First-principles data

HSE06 hybrid DFT run on triclinic Al2In2CaSrTe5Se3 [P1] finished: mean bond length at the Se site for 2-fold coordination = 2.522 Å
HSE06 hybrid DFT run on monoclinic SnGe2SiSe4S4 [P2] finished: mean bond length at the Se site for 2-fold coordination = 2.382 Å, mean bond length at the S site for 2-fold coordination = 2.259 Å
HSE06 hybrid DFT run on triclinic Ge3Se2O4 [P1] finished: mean bond length at the Se site for 2-fold coordination = 2.340 Å
HSE06 hybrid DFT run on Ga2Al2TeSe5 [P1] finished: mean bond length at the Se site for 2-fold coordination = 2.422 Å
HSE06 hybrid DFT run on orthorhombic Ga8S8TeSe3 [Pmm2] finished: mean bond length at the Se site for 2-fold coordination = 2.355 Å
HSE06+D3 run on triclinic ordered P2Se2.75S0.25 [P1] finished: mean bond length at the Se site for 2-fold coordination = 2.275 Å
HSE06 hybrid DFT run on monoclinic Li2B2Se3S [C2] finished: mean bond length at the Se site for 2-fold coordination = 2.072 Å, mean bond length at the S site for 2-fold coordination = 1.922 Å
HSE06+D3 run on triclinic Bi2Te3SeCl8 [P1] finished: mean bond length at the Se site for 2-fold coordination = 2.485 Å
DFT (PBEsol) run on monoclinic SnPdTeSe3 [P21] finished: mean bond length at the Se site for 2-fold coordination = 2.545 Å, mean bond length at the Te site for 2-fold coordination = 2.716 Å
r2SCAN meta-GGA run on Au2Bi2O2SeS [Imma] finished: mean bond length at the Se site for 2-fold coordination = 2.496 Å
HSE06 hybrid DFT run on monoclinic Cu2B2S2TeSe [C2] finished: mean bond length at the Se site for 2-fold coordination = 2.087 Å, mean bond length at the Te site for 2-fold coordination = 2.258 Å
HSE06+D3 run on monoclinic Te4O4SeS3 [Cm] finished: mean bond length at the Se site for 2-fold coordination = 2.604 Å, mean bond length at the S site for 2-fold coordination = 2.485 Å